First-principles data

r²SCAN+rVV10//rev-vdW-DF2 gives the reaction MoO2Br2* + B* → MoO2Br* + BBr* on Mo(321) precovered with 16.2 B per nm² (1.11 nm² cell) (remark: the same calculation in rev-vdW-DF2 missed its lab check on clean surfaces' barriers; the search may have missed a lower arrangement of the layer) an energy of the transition state less that on the clean surface, both relative to the gas of 3.41 eV.
r²SCAN+rVV10//rev-vdW-DF2 gives the reaction CoCp(CO)2* → CoCp(CO)* + CO* on Si-terminated CoSi2(111) precovered with 6.1 I per nm² (surface cell area 1.49 nm²) (remark: the same calculation in rev-vdW-DF2 missed its lab check on clean surfaces' barriers; the layer rearranges into a higher form than its reference, and a lower one may exist; the search may have missed a lower arrangement of the layer; it binds differently on the clean surface) an energy of the transition state less that on the clean surface, both relative to the gas of 0.78 eV.
RPBE//rev-vdW-DF2 predicts that the Mo(CO)6* → Mo(CO)5* + CO* step on Si-terminated tetragonal-phase MoSi2(112) at a N(CH3)2 pre-coverage of 3.6 nm⁻² (periodic surface cell of 1.65 square nanometres) (remark: it binds differently on the clean surface) has an energy of the transition state less that on the clean surface, both relative to the gas of 2.79 eV.
optB88-vdW//rev-vdW-DF2 predicts that the Ir(hfac)(CO)$_2$* → Ir(hfac)(CO)* + CO* step on an iridium(211) surface precovered with 2.2 boron atoms per nm² (1.82 nm² cell, hfac: hexafluoroacetylacetonate) (remark: the same calculation in rev-vdW-DF2 missed its lab check on clean surfaces' barriers; it binds differently on the clean surface) has an energy of the transition state less that on the clean surface, both relative to the gas of 0.93 eV.
rev-vdW-DF2 predicts that the reaction SiH3Cl* → SiH3* + Cl* on Si-terminated tetragonal WSi2(112) precovered with 4.8 CH3 per nm² (1.24 nm² cell) (remark: this method missed its lab check on clean surfaces' barriers; the barrier may be too high, as the path starts above the reactants' lowest state; the surface itself rearranges; the layer rearranges into a higher form than its reference, and a lower one may exist; DFT didn't follow the whole path; it binds differently on the clean surface) has an energy of the transition state less that on the clean surface, both relative to the gas of 1.40 eV.
rev-vdW-DF2 predicts that the surface reaction HCOOH(ads) → COOH(ads) + H(ads) on Cp-covered Rh(111) (1.9 Cp nm⁻²) (surface cell area 1.57 nm²) (remark: this method missed its lab check on clean surfaces' barriers; the clean surface's cell may differ in width; the clean surface's value is doubtful) has an energy of the transition state less that on the clean surface, both relative to the gas of 0.03 eV.
r²SCAN+rVV10//rev-vdW-DF2 predicts that the reaction CH3OH* → CH2OH* + H* on Ru(10-15) precovered with 0.6 cymene per nm² (1.69 nm² cell, cymene: p-cymene) (remark: the same calculation in rev-vdW-DF2 missed its lab check on clean surfaces' barriers; the search may have missed a lower arrangement of the layer; the clean surface's cell may differ in width) has an energy of the transition state less that on the clean surface, both relative to the gas of 0.05 eV.
rev-vdW-DF2 gives the reaction SiHCl3* → SiHCl2* + Cl* on Si-terminated PtSi(011) (axes b < a < c) precovered with 5.1 F per nm² (1.58 nm² cell) (remark: this method missed its lab check on clean surfaces' barriers; the clean surface's value is doubtful) an energy of the transition state less that on the clean surface, both relative to the gas of 1.28 eV.
rev-vdW-DF2 gives dissociation of adsorbed Ir(CH$_2$CHCH) into adsorbed Ir and adsorbed CH$_2$CHCH on Al/Ir-terminated IrAl(110) precovered with 5.9 Al(CH$_3$)/nm² (surface cell area 1.02 nm²) (remark: this method missed its lab check on clean surfaces' barriers; the clean surface was searched harder than the layer; the saddle is mainly another motion than the bond's breaking) an energy of the transition state less that on the clean surface, both relative to the gas of 0.11 eV.
rev-vdW-DF2 gives the elementary step Si$_2$H$_6$* → SiH$_3$SiH$_2$* + H* on the Co/Si-terminated CoSi(100) surface precovered by 0.6 iPr-dad nm⁻² (1.56 nm² cell, iPr-dad: 1,4-diisopropyl-1,4-diazabutadiene) (remark: this method missed its lab check on clean surfaces' barriers; the clean surface's value is doubtful; the clean surface's cell may differ in width) an energy of the transition state less that on the clean surface, both relative to the gas of -0.09 eV.
r²SCAN+rVV10//rev-vdW-DF2 predicts that the reaction Ni(CH2CHCH2)(Cp)* → Ni(CH2CHCH2)* + (Cp)* on Ni/Si-terminated NiSi(111) precovered with 5.2 Cl per nm² (surface cell area 1.16 nm²) (remark: the same calculation in rev-vdW-DF2 missed its lab check on clean surfaces' barriers; the saddle has no imaginary mode on a rigid slab; the layer rearranges into a higher form than its reference, and a lower one may exist; the search may have missed a lower arrangement of the layer; the clean surface was searched harder than the layer; DFT didn't follow the whole path; it binds differently on the clean surface; the clean surface's value is doubtful) has an energy of the transition state less that on the clean surface, both relative to the gas of 1.58 eV.
rev-vdW-DF2 predicts that SiH$_3$CH$_3$* → SiH$_2$CH$_3$* + H* on the Si-terminated MnP-type RhSi(011) surface (b < a < c setting) with 12.6 Si nm⁻² preadsorbed (surface cell area 1.58 nm²) (remark: this method missed its lab check on clean surfaces' barriers; the search may have missed a lower arrangement of the layer; it binds differently on the clean surface) has an energy of the transition state less that on the clean surface, both relative to the gas of 0.69 eV.
r²SCAN+rVV10//rev-vdW-DF2 gives the reaction AlH3(N(CH3)3)* → AlH3* + N(CH3)3* on Al-terminated RuAl(100) precovered with 1.9 dmbd per nm² (1.61 nm² cell, dmbd: 2,3-dimethylbutadiene) (remark: the same calculation in rev-vdW-DF2 missed its lab check on clean surfaces' barriers; only an estimate, as no saddle converged; the clean surface's cell may differ in width) an energy of the transition state less that on the clean surface, both relative to the gas of 0.47 eV.
optB88-vdW//rev-vdW-DF2 gives the reaction Ni(dmap)2* → Ni(CH3N(CH3)CH2C(CH3)O)(dmap)* + H* on Al/Ni-terminated NiAl(110) precovered with 1.2 dmap per nm² (1.64 nm² cell, dmap: 1-dimethylamino-2-propoxide) (remark: the same calculation in rev-vdW-DF2 missed its lab check on clean surfaces' barriers; the layer has a lower arrangement that the search missed; the search may have missed a lower arrangement of the layer; the clean surface was searched harder than the layer) an energy of the transition state less that on the clean surface, both relative to the gas of 0.30 eV.
r²SCAN+rVV10//rev-vdW-DF2 predicts that the reaction SiH2Cl2* → SiHCl2* + H* on Si-terminated Mo3Si(110) precovered with 5.9 I per nm² (1.35 nm² cell) (remark: the same calculation in rev-vdW-DF2 missed its lab check on clean surfaces' barriers; it binds differently on the clean surface) has an energy of the transition state less that on the clean surface, both relative to the gas of 2.34 eV.
r²SCAN+rVV10//rev-vdW-DF2 gives cleavage of SiHI$_2$* into SiI$_2$* and H* on CsCl-structured RuSi(110) with Ru/Si termination and 14.4 preadsorbed F per nm² (surface cell area 0.97 nm²) (remark: the same calculation in rev-vdW-DF2 missed its lab check on clean surfaces' barriers; the layer has a lower arrangement that the search missed; the surface itself rearranges; the layer rearranges into a lower form than its reference; the search may have missed a lower arrangement of the layer; may include a further rebuilding of the surface; the layer is metastable; only an estimate, as no saddle converged) an energy of the transition state less that on the clean surface, both relative to the gas of 1.67 eV.
RPBE//rev-vdW-DF2 predicts that RhCl3* → RhCl2* + Cl* on a RhAl(110) slab (Al/Rh-terminated) with a preadsorbed Cl coverage of 5.9 nm⁻² (periodic surface cell of 1.01 square nanometres) (remark: the saddle has no imaginary mode on a rigid slab) has an energy of the transition state less that on the clean surface, both relative to the gas of 1.85 eV.
RPBE//rev-vdW-DF2 predicts that H$_2$* → 2 H* on Al/Sc-terminated Al$_3$Sc(111) at 8.6 Cl nm⁻² precoverage (surface cell area 1.16 nm²) (remark: it binds differently on the clean surface) has an energy of the transition state less that on the clean surface, both relative to the gas of 0.49 eV.
r²SCAN+rVV10//rev-vdW-DF2 gives Ni(CH$_2$CHCH$_2$)$_2$* → Ni(CH$_2$CHCH$_2$)(CH$_2$CHCH)* + H* on δ-Ni$_2$Si(100) (b < a < c), Ni-terminated, 4.8 I nm⁻² precoverage (surface cell area 1.05 nm²) (remark: the same calculation in rev-vdW-DF2 missed its lab check on clean surfaces' barriers; it binds differently on the clean surface) an energy of the transition state less that on the clean surface, both relative to the gas of 2.15 eV.
rev-vdW-DF2 gives the reaction SiH3N(CH3)2* → SiH2N(CH3)2* + H* on Si-terminated IrSi(011) (axes b < a < c) precovered with 3.8 PF3 per nm² (surface cell area 1.57 nm²) (remark: this method missed its lab check on clean surfaces' barriers; the layer rearranges into a higher form than its reference, and a lower one may exist; the clean surface's value is doubtful) an energy of the transition state less that on the clean surface, both relative to the gas of 1.08 eV.